Simulation summary

| compound | system | theory | remark | ΔE of incorporation (negative = energetically favorable) [eV] |
|---|---|---|---|---|
| clean InN(10-10) | reaction Ge (adatom) + In (top layer) → Ge (top layer) + In (adatom) (incorporation of an adatom), 1.61 nm² cell | r2SCAN+rVV10 | not checked against measurements; includes a rearrangement of the surface | -1.02 |
| clean strained Si(001)-(2×1), ε<sub>∥</sub> = +3.0% | reaction C (adatom) + Si (top layer) → C (top layer) + Si (adatom) (incorporation of an adatom), cell cross-section 2.51 nm² parallel to the surface | HSE06-D3(BJ)//r2SCAN+rVV10 | not checked against measurements | -0.56 |
| clean strained Si(001)-(2×1), ε<sub>∥</sub> = +3.0% | reaction Sn (adatom) + Si (top layer) → Sn (top layer) + Si (adatom) (incorporation of an adatom), cell cross-section 2.51 nm² parallel to the surface | RPBE//r2SCAN+rVV10 | not checked against measurements; includes a rearrangement of the surface | 0.20 |
| bare AlN(10-10) | reaction In (adatom) + Al (top layer) → In (top layer) + Al (adatom) (incorporation of an adatom), cell cross-section 1.23 nm² parallel to the surface | r2SCAN+rVV10 | not checked against measurements; includes a rearrangement of the surface | 2.16 |
| bare InN(10-10) | reaction Zn (adatom) + In (top layer) → Zn (top layer) + In (adatom) (incorporation of an adatom), cell cross-section 1.61 nm² parallel to the surface | r2SCAN+rVV10 | not checked against measurements | -0.67 |
| clean strained Si(001)-(2×1), ε<sub>∥</sub> = +3.0% | reaction Al (adatom) + Si (top layer) → Al (top layer) + Si (adatom) (incorporation of an adatom), cell cross-section 2.51 nm² parallel to the surface | RPBE//r2SCAN+rVV10 | not checked against measurements; a bare dimer is flat rather than buckled in some state; includes a rearrangement of the surface; on this stretched face a flat dimer may be lower | -0.03 |
| clean strained Si(001)-(2×1), ε<sub>∥</sub> = −1.5% | reaction S (adatom) + Si (top layer) → S (top layer) + Si (adatom) (incorporation of an adatom), cell cross-section 2.29 nm² parallel to the surface | r2SCAN+rVV10 | not checked against measurements | 0.59 |
| clean Si(001)-2×1, strained by −1.5% in its plane | reaction In (adatom) + Si (top layer) → In (top layer) + Si (adatom) (incorporation of an adatom), 2.29 nm² cell | RPBE//r2SCAN+rVV10 | not checked against measurements | 0.79 |